{"compound": "interstitial F at the Σ5 (210)[001] symmetric tilt grain boundary in CsCl-type NiAl", "system": "one solute atom per 0.73 nm²", "method": "RPBE", "remark": "not checked against measurements", "minimum segregation energy over all sites, referenced to an interstitial site in bulk NiAl (negative = attractive) [eV]": -1.90}